First-principles data

## PdAl [R-3m], in the AuAl lattice
AM05 results
DOS within ~0.2 eV of E_F: 0.348 states/eV per atom
mean Fermi velocity ⟨v_F⟩: 8.522 10⁵ m/s

## NaCl-type mercury sulfide
r2SCAN results
DOS within ~0.2 eV of E_F: 0.438 states/eV per atom
mean Fermi velocity ⟨v_F⟩: 5.129 10⁵ m/s

## Mo3FeN4 [P2/m], uniaxial strain ε = -1.5% along [010]
PBE results
DOS within ~0.2 eV of E_F: 0.592 states/eV per atom
spin polarization ratio near the Fermi energy: 0.06 %
maximum site-projected spin moment: 2.623 μB
strain energy per atom: 2.939 meV per atom
uniaxial tensile stress (negative in compression): -6.324 GPa

## Ge2Ga2Se5 [P-3m1]
LDA+SOC results
DOS within ~0.2 eV of E_F: 0.201 states/eV per atom

## ScTi3C4 [Cmmm], (010)-plane biaxial strain: +3%
PBE results
DOS within ~0.2 eV of E_F: 0.275 states/eV per atom
strain energy per atom: 27.32 meV per atom
mean biaxial stress (tension positive): 12.57 GPa

## eta-AuSn4 [Ccce], (100)-plane biaxial strain: -1.2%
PBE results
DOS within ~0.2 eV of E_F: 0.440 states/eV per atom
strain energy per atom: 1.645 meV per atom
mean biaxial stress (tension positive): -0.987 GPa

## PtPdFe2 [Pmmm]
PBE results
DOS within ~0.2 eV of E_F: 0.678 states/eV per atom
mean Fermi velocity ⟨v_F⟩: 4.264 10⁵ m/s
spin polarization ratio near the Fermi energy: -50.08 %
maximum site-projected spin moment: 2.955 μB

## MgLi [Pm-3m], in the MgAg lattice
PBEsol results
DOS within ~0.2 eV of E_F: 0.393 states/eV per atom
mean Fermi velocity ⟨v_F⟩: 9.272 10⁵ m/s